a shorted capacitor of polar (Pca21) Hf0.5Zr0.5O2 (001) between Ti-ended TiN(111) electrodes, 8 cation planes thick, ordered alloy, rock-salt TiN strained to fit the film, abrupt single-domain model, polarization counted from cubic fluorite, polarized from bottom to top, with one O moved from the film's outermost layer into the electrode at the top interface, one per 79 Å², neutral cell, planes counted from the interface that the polarization points away from
functional: r2SCAN+rVV10
remark: not checked against measurements; an electrode reconstructed; the defect may be spread over several sites; the film became distorted at an interface
PDOS of cation plane 1 at the Fermi level: 0.23 per eV per cation
PDOS of cation plane 2 at the Fermi level: 0.013 per eV per cation
PDOS of cation plane 3 at the Fermi level: 0.0017 per eV per cation
PDOS of cation plane 4 at the Fermi level: 0.00024 per eV per cation
PDOS of cation plane 5 at the Fermi level: 0.00075 per eV per cation
PDOS of cation plane 6 at the Fermi level: 0.013 per eV per cation